| compound | system | functional | remark | charge transition level above the a-In2O3 VBM for -1 → -2, at the fixed geometry of the initial charge state [eV] | E_relax after vertical transition (-1 → -2) [eV] | charge transition level above the a-In2O3 VBM for -2 → -1, at the fixed geometry of the initial charge state [eV] | E_relax after vertical transition (-2 → -1) [eV] | 1D configuration coordinate offset ΔQ, charge states -1/-2 [amu^½ Å] |
|---|---|---|---|---|---|---|---|---|
| O_i near the a-HfO2/a-In2O3 interface | 1.4 Å from interface 1 in a-In2O3, coordinated by 2 In and 1 O in the +2 charge state and by 4 In in the -2 charge state | HSE06 | one site in one model; a metastable level; the glass itself may hold the carrier; not converged with the cell's size; this method missed its lab check | 2.45 | 1.31 | 0.18 | 0.97 | 4.6 |